| formula | symmetry | case | functional | result |
|---|---|---|---|---|
| Gd2Ti2O7 | Cmc21 | (110) surface, ending in O over Ti | r2SCAN | sphere-integrated magnetic moment of the topmost gadolinium atoms 6.81 Bohr magnetons |
| (103)-oriented CoPd2Pt2 surface | I4/mmm, No. 139 | outermost layer Pd, subsurface Pt | r2SCAN | sphere-integrated magnetic moment of the topmost platinum atoms 0.34 Bohr magnetons; sphere-integrated magnetic moment of the topmost cobalt atoms 2.29 Bohr magnetons |
| MgIr2O6 | P42/mnm | (001) surface, ending in half a plane of MgO2 over IrO2 | r2SCAN | sphere-integrated magnetic moment of the topmost iridium atoms 0.26 Bohr magnetons |
| (110)-oriented Al2Eu3P4 surface | C2/c, No. 15 | outermost layer AlP, subsurface Eu | r2SCAN | sphere-integrated magnetic moment of the topmost europium atoms 6.84 Bohr magnetons |
| Co5Ir | C2/m | (001) surface, ending in half a plane of Ir over Co | r2SCAN | sphere-integrated magnetic moment of the topmost iridium atoms 0.92 Bohr magnetons; sphere-integrated magnetic moment of the topmost cobalt atoms 2.12 Bohr magnetons |
| (110)-oriented CrB-type CoY surface | Cmcm, No. 63 | outermost layer Y, subsurface Co | r2SCAN | sphere-integrated magnetic moment of the topmost cobalt atoms 1.59 Bohr magnetons |
| YSc5In6 | Immm | (011) surface, ending in half a plane of Y over In | r2SCAN | sphere-integrated magnetic moment of the topmost scandium atoms 0.47 Bohr magnetons |
| (31-42)-oriented Cl12NiSc7 surface | R-3, No. 148 | outermost layer Sc, subsurface NiSc5Cl12 | r2SCAN | sphere-integrated magnetic moment of the topmost scandium atoms 0.26 Bohr magnetons |
| (01-12)-oriented rhombohedral cuprous ferrite surface | - | outermost layer O, subsurface CuFe | r2SCAN+U | sphere-integrated magnetic moment of the topmost iron atoms 3.83 Bohr magnetons |
| (10-11)-oriented Ca2MnPt3 surface | R-3m, No. 166 | outermost layer a half-occupied layer of Pt, subsurface Ca | r2SCAN | sphere-integrated magnetic moment of the topmost manganese atoms 4.00 Bohr magnetons |
| nickel hydrazinium sulfate (Ni(N2H5)2(SO4)2) | P-1, No. 2 | (001)-oriented surface, outermost layer H, subsurface H and 2 O | r2SCAN+U+rVV10 | sphere-integrated magnetic moment of the topmost nickel atoms 1.71 Bohr magnetons |
| (001)-oriented Magnéli phase tetravanadium heptoxide surface | - | outermost layer O, subsurface VO | r2SCAN | sphere-integrated magnetic moment of the topmost vanadium atoms 1.26 Bohr magnetons |
| (103)-oriented GdP2Ru2 surface | I4/mmm, No. 139 | outermost layer Ru, subsurface P | r2SCAN | sphere-integrated magnetic moment of the topmost gadolinium atoms 7.08 Bohr magnetons |
| manganese tetraboride (MnB4) | Pnnm, No. 58 | (101)-oriented surface, outermost layer B, subsurface B and Mn | r2SCAN | sphere-integrated magnetic moment of the topmost manganese atoms 0.43 Bohr magnetons |
| (0001)-oriented Ba2Cu2IrO6 surface | R-3m, No. 166 | outermost layer Ba, subsurface CuO3 | r2SCAN | sphere-integrated magnetic moment of the topmost iridium atoms 0.72 Bohr magnetons |
| (100)-oriented B2 iron rhodium surface | Pm-3m, No. 221 | outermost layer a half-occupied layer of Fe, subsurface Rh | r2SCAN | sphere-integrated magnetic moment of the topmost iron atoms 3.46 Bohr magnetons; sphere-integrated magnetic moment of the topmost rhodium atoms 1.08 Bohr magnetons |